Computed values

formula	space group	case	experiment	method	remark	work function φ [eV]
ThNiIn	P-62m, #189	(10-10) facet, 18.8 Å thick film	-	r2SCAN meta-GGA	-	3.1
β-tin silicon	I41/amd, #141	(110) facet, 11.9 Å thick film	Si (Fd-3m): work function = 4.7 eV (single crystal, (110) face, clean reconstructed surface)	GGA-PBE	-	4.7
half-Heusler ZrCoSb	F-43m, #216	(110) facet, 10.8 Å thick film	-	GGA-PBEsol	-	4.0
NbSnS4	P2/m, #10	two-dimensional (2D) nanosheet, 1 ML	-	GGA-PBEsol	-	5.8
HT-lithium cobaltate	-	(11-20) facet, 4.2 Å thick film	LiCoO2 (R-3m): work function = 4.36 eV (p-type)	LAK	-	4.6
PdSeS	P21/c, #14	(001) facet, 8.5 Å thick film	-	GGA-PBEsol	-	4.9
Ti2CN	R-3m	(11-20) surface, 7.6 Å film	-	WC	-	3.4
Ni3In2Sb2	C2/m, #12	(001) facet, 10.3 Å thick film	-	GGA-PBE	-	4.4
PtNiSi2	Pmc21, #26	(010) facet, 5.7 Å thick film	-	GGA-PBE	-	4.8
CoAsP	P21, #4	(100) facet, 15.6 Å thick film	-	GGA-PBE	-	5.0
TiTaGe2Si2	F222, #22	(110) facet, 4.2 Å thick film	-	GGA-PBEsol	-	4.5
L11 PtCu	R-3m	(10-10) surface, 3.9 Å film	-	GGA-PBE	-	5.3
MoGeSi	P21/m, #11	(010) facet, 6.8 Å thick film	-	GGA-PBE	-	4.6
FeSi-type ruthenium monosilicide	P213, #198	(001) facet, 7.1 Å thick film	-	GGA-PBE	-	4.7
KMnS2	C2/c, #15	(001) facet, 9.7 Å thick film	-	revPBE	-	4.3
Zr2CN	P4/mmm	(110) surface, 9.3 Å film	-	GGA-PBE	-	2.8
Rh (metallic rhodium)	Fm-3m, #225	(001) facet, 5.7 Å thick film	Rh (Fm-3m): work function = 4.65 eV	PW91	-	5.0
WC-type ZrS	P-6m2	(11-20) surface, 8.6 Å film	-	PW91	-	3.1
Si2CGe	P3m1	(11-20) surface, 5.1 Å film	-	GGA-PBEsol	-	5.0
rock-salt zirconium mononitride	Fm-3m, #225	(001) facet, 13.8 Å thick film	ZrN (Fm-3m): work function = 3.9 eV	r2SCAN meta-GGA	-	2.2
Ge3SSeTe	-	In substituting for Ge (next to 3 Se) in a sheet, 1 in 12	-	rev-vdW-DF2	doubtful	5.9
marcasite-type RuSb2	Pnnm	(100) surface, 15.0 Å film	-	revTPSS	-	4.6
Au (gold)	Fm-3m, #225	(001) facet, 6.2 Å thick film	work function = 5.47 eV (fcc, single crystal, (001) face)	rSCAN	-	5.2
CsCl-type MgPd	-	(110) facet, 4.5 Å thick film	-	GGA-PBE	-	3.9